DFT results

compound  system  theory  remark  thermodynamic transition level ε(0/-1) relative to the 4H-SiC valence band maximum [eV]
near-interface V_Si for SiO<sub>2</sub> on polar-face 4H-SiC (model 4)  1.3 Å deep in 4H-SiC from interface 2, SiO<sub>2</sub> on the (000-1) C face, 4-fold C-coordinated site  TASK  one site in one model; a metastable level in HSE06; the defect moves or rebonds away from this site; includes a wider rearrangement of the stack; its rebonding leaves an atom further out short of a bond; the same calculation in HSE06 missed its lab check  2.30